First-principles data

SiO2 on Si0.5Ge0.5(001) coherently strained to Si, Si dangling bond (backed by two Si and one Ge, a model of the Pb1 centre) near the interface, 1.0 Å into the Si0.5Ge0.5 from interface 1, total charge +1, reaction: Si-H + H in a bond of the channel → bare Si + H2 | HSE06 hybrid DFT (remark: one path at one site in one model; the reactants have a lower arrangement; this method missed its lab check) | E_IS relative to isolated DB⁰ + H2(g) + h⁺ at the Si0.5Ge0.5 VBM 0.36 eV
a Si dangling bond (backed by one Ge, one O and one Si) near the interface of HfO2/SiO2 on Si0.5Ge0.5(001) strained to Si, 0.4 Å into the Si0.5Ge0.5 from interface 4, the lower (001) face of Si0.5Ge0.5 against SiO2, total charge +1, reaction: Si-H + H on an anion → bare Si + H2 | HSE06 hybrid DFT (remark: one path at one site in one model; the reactants have a lower arrangement; this method missed its lab check) | E_IS relative to isolated DB⁰ + H2(g) + h⁺ at the Si0.5Ge0.5 VBM -0.19 eV